Computed values

When paired Zr and Si vacancies in Zr2Si [I4/mcm, No. 140] is calculated with RPBE + transition-state theory with r2SCAN vibrations (remark: the same calculation in r2SCAN missed its lab check on diffusion in compounds; its lowest form is 2 × Si vacancy plus Si on Zr's site), the log10(D_defect,c / cm² s⁻¹) at 300 °C is -9.9.
We ran RPBE + transition-state theory with r2SCAN vibrations on the Pd adatom on the Fe2P-type Pd2Si(11-21) surface with mixed Pd/Si termination (top atoms shifted to the lowest form found in the cut's own cell) (remark: the same calculation in r2SCAN missed its lab check on pure metals' adatoms; the vibrations may not be converged with the k-points; the crystal distorts easily, so it may depend on the cell; may be far off, as the crystal is nearly unstable; the path runs obliquely to this direction) and found that its decimal logarithm of the defect diffusivity in cm²/s for surface migration across [11-2] at 300 °C is -7.0, its log10 of the surface mass-transport diffusivity δD (cm³/s) at 100 °C across [11-2], stoichiometric crystal is -25.8, its log10 of the surface mass-transport diffusivity δD (cm³/s) at 300 °C across [11-2], stoichiometric crystal is -19.8 and its log10 of the surface mass-transport diffusivity δD (cm³/s) at 400 °C across [11-2], stoichiometric crystal is -18.1.
When Si_W–V_W defect complex in W5Si3 [I4/mcm, No. 140] is calculated with RPBE + transition-state theory with r2SCAN vibrations (remark: the same calculation in r2SCAN missed its lab check on diffusion in compounds; a lower path may exist; an unusually large prefactor, for which the harmonic approximation is untested), the log10(D_defect,c / cm² s⁻¹) at 300 °C is -25.9.
When Si_Ca–V_Ca defect complex in CaSi [Cmcm, No. 63] is calculated with RPBE + transition-state theory with r2SCAN vibrations (remark: the same calculation in r2SCAN missed its lab check on diffusion in compounds; a lower path may exist), the log10(D_defect,a / cm² s⁻¹) at 300 °C is -10.1.